Calculated properties

Compound & Case & Functional & Remark & Energy barrier for polarization reversal [meV per formula unit] \\
\hline
holmium-doped HfO$_{2}$ in the polar Pca2_1 phase, Ho on 12.5% of cation sites with compensating V_O on 3.12% of O sites & stress-free, single Hf$_{28}$Ho$_{4}$O$_{62}$ special quasirandom structure, lowest-barrier path found without constraints for polarization reversal in 32 formula units & DFT (LDA) & not checked against measurements; its saddle is one of uniform reversal & 31.7 \\